According to PBEsol ΔSCF on r²SCAN+rVV10 geometries, a C atom (in a molecule with no bond to the surface; bonded to 3 H and C) of intact adsorbed acetic acid on α-cristobalite SiO2(101) with 4.9 single silanols per nm² (coverage 0.61 per nm²) (remark: its lab check passed, but had no case like this) has a core-level C 1s binding energy (from the vacuum level of the adsorbate-free surface, calibrated to one measured line) of 291.40 eV.